DFT results

## AgIn (P3m1, no. 156)
DFT (PBEsol) results
formation energy from the elements: 0.0 eV atom⁻¹